{"formula": "HgIn₂SeTe₃", "sg": "Cm", "xc": "GGA-PBEsol", "incompressibility [GPa]": 29}